First-principles data

| formula | system | theory | remark | result |
|---|---|---|---|---|
| aqueous cleavage of the Si-O bond of Si(OH)3-OAs(OH)2 (a cluster model of arsenic-doped oxide) by OH⁻ with N(CH3)4⁺ | extra explicit H2O: 3, etchant: 1 mol/L, preassociated, mechanism: associative | ωB97M-V/C-PCM//B3LYP-D4 | this method missed its lab check | Gibbs energy barrier at 25 °C (largest rise from the reactants or any minimum reached first) 57.5 kJ/mol; log10 of the Eyring rate per bond in s⁻¹ (25 °C, 1 mol/L of preassociated etchant) 2.7 |
| splitting of the silicon model compound SiH$_{2}$(OH)-SiH$_{3}$ at the Si-Si bond by the NH$_{2}$O⁻ anion in water | 3 additional explicit water molecules, 1 M etchant, associative mechanism | LC-ωPBE-D3(BJ)/SMD//B3LYP-D4 | this method missed its lab check | Gibbs energy barrier at 25 °C (largest rise from the reactants or any minimum reached first) 44.5 kJ/mol; log10 of the Eyring rate per bond in s⁻¹ (25 °C, 1 mol/L of etchant) 5.0 |
| breaking of the Si-Si bond in the anionic cluster SiF$_{3}$-SiH$_{2}$BH$_{3}$⁻ by OH⁻ in water (B-doped silicon modelled as a cluster) | 3 additional explicit water molecules, 1 M etchant, associative mechanism | ωB97M-V/SMD//B3LYP-D4 | this method missed its lab check; continuum solvation is poor at so high a charge | Gibbs energy barrier at 25 °C (largest rise from the reactants or any minimum reached first) 124.8 kJ/mol; log10 of the Eyring rate per bond in s⁻¹ (25 °C, 1 mol/L of etchant) -9.1; log10 of the second-order Eyring rate constant per bond in L mol⁻¹ s⁻¹ (25 °C, dilute limit) -3.6 |
| Zn(OH)(H$_{2}$O)$_{2}$-OZn(OH)(H$_{2}$O)$_{2}$ + H$_{2}$PO$_{4}$⁻ reaction in water (Zn-O cleavage, cluster model of In, Ga, Zn or Sn oxide, e.g. IGZO, ITO) | 3 additional explicit water molecules, 1 M etchant, pathway in which the metal first binds the incoming group | PBE0-D3(BJ)/SMD//B3LYP-D4 | this method missed its lab check; the metal has fewer neighbors than in many solids, so may react far more easily than its film; the metal may hold too few waters; ωB97M-V's barriers on metals are below measured ones; forms with a further bridge, which can be much lower, were left out | Gibbs energy barrier at 25 °C (largest rise from the reactants or any minimum reached first) 20.2 kJ/mol; log10 of the Eyring rate per bond in s⁻¹ (25 °C, 1 mol/L of etchant) 9.2 |